Calculated properties

bcc Mo(211) slab with one N adsorbate atom per surface supercell, simulation cell covering 146 Å² of surface / PBEsol + Boltzmann transport (remark: the same calculation in r2SCAN missed its lab check) / drift-momentum loss fraction 1 − p on electron scattering (specular = 0) 0.591 / dρ/d(1/t) per surface in the thick-film limit, averaged over transport directions 6.59 μΩ cm nm / thickness-normalised excess resistivity Δρ·d for one surface of a thick film, current in the [1-1-1] direction 5.75 μΩ cm nm / thickness-normalised excess resistivity Δρ·d for one surface of a thick film, current in the [01-1] direction 7.42 μΩ cm nm / diffuse-scattering cross-section of a single defect 24.0 Å² / surface-defect resistivity increase times thickness, referred to the clean surface, per 1 nm⁻² of defects 2.67 μΩ cm nm